Computed values

When Sc2Hf2Co3 in #166 is calculated with PET-OMat-S (machine-learned potential), the minimum optical phonon frequency ω_min at the Γ point (imaginary modes negative) is 111.5 cm^-1.
When MgLaPd2Ge2 in #164 is calculated with SevenNet-l3i5 (machine-learned potential), the minimum optical phonon frequency ω_min at the Γ point (imaginary modes negative) is 69.78 cm^-1.
We ran DFT (PBEsol) on InGaAlAs3 in #156 and found that its minimum optical phonon frequency ω_min at the Γ point (imaginary modes negative) is 43.95 cm^-1.
When CoPdAs6 in #12 is calculated with MACE-MPA-0 (machine-learned potential), the minimum optical phonon frequency ω_min at the Γ point (imaginary modes negative) is 89.87 cm^-1.
When V3CoNi2Si3 in #156 is calculated with DFT (PBEsol), the minimum optical phonon frequency ω_min at the Γ point (imaginary modes negative) is 87.29 cm^-1.
We ran PET-OMat-S (machine-learned potential) on LiBa2AlS4 in #11 and found that its minimum optical phonon frequency ω_min at the Γ point (imaginary modes negative) is 16.33 cm^-1.
When CrCo2 in #63 is calculated with r2SCAN meta-GGA, the minimum optical phonon frequency ω_min at the Γ point (imaginary modes negative) is 148.9 cm^-1.
We ran DFT (PBEsol) on Co2AgAl3 in #123 and found that its minimum optical phonon frequency ω_min at the Γ point (imaginary modes negative) is 76.83 cm^-1.
We ran DFT (PBEsol) on Mg5VO6 in #12 and found that its minimum optical phonon frequency ω_min at the Γ point (imaginary modes negative) is 263.8 cm^-1.
We ran SevenNet-0 (machine-learned potential) on NaBGeO4 in #82 and found that its minimum optical phonon frequency ω_min at the Γ point (imaginary modes negative) is 148.0 cm^-1.
We ran DFT (PBEsol) on La6NSe3S2 in #12 and found that its minimum optical phonon frequency ω_min at the Γ point (imaginary modes negative) is 71.22 cm^-1.
We ran PET-OMAD-S (machine-learned potential) on Ir2Rh3 in #11 and found that its minimum optical phonon frequency ω_min at the Γ point (imaginary modes negative) is 128.9 cm^-1.